Computed values

| formula | space group | case | theory | remark | result |
|---|---|---|---|---|---|
| rhombohedral Ti3TaCo4 | R-3m | - | r2SCAN | doubtful: the cells may be in different spin or electronic states, so their differences needn't come from the stated change | cell volume per atom 13.2 Å^3/atom |
| MnFe2Pb3 | Cmmm | - | BEEF-vdW | - | computed electronic band gap 0.00 eV |
| triclinic C6H4ClNO2 | P-1 | at a pressure of 1.5 GPa | r²SCAN+rVV10 | - | CBM effective mass 1.30 m_0 |
| orthorhombic Ta3Ru3AgAl | Pmm2 | - | PBEsol | - | cell volume per atom 15.5 Å^3/atom |
| orthorhombic CSe2 | Pbcn | at a pressure of 4 GPa | rVV10 | - | ΔH relative to P42/mnm -25.09 meV/atom |
| rhombohedral Zr2V2C3N | R-3m | - | HSE06 | - | cell volume per atom 10.5 Å^3/atom |
| B2 TiRu | Pm-3m | +1.5% uniaxial strain along [111] | PBEsol | - | electronic DOS in a window of about ±0.2 eV centered on the Fermi energy 0.253 states/eV per atom; mean magnitude of the group velocity on the Fermi surface 7.300 10⁵ m/s; strain energy 2.126 meV/atom; uniaxial stress (+ tensile, − compressive) 3.464 GPa |
| cubic NiAl2 | Fm-3m | - | PBEsol | - | electronic DOS in a window of about ±0.2 eV centered on the Fermi energy 0.432 states/eV per atom; mean magnitude of the group velocity on the Fermi surface 8.932 10⁵ m/s; polycrystalline shear modulus in the Voigt-Reuss-Hill approximation 55.12 GPa; isotropic Young's modulus in the Voigt–Reuss–Hill (VRH) scheme 143.6 GPa; elastic modulus C11 198.0 GPa; elastic modulus C12 82.43 GPa |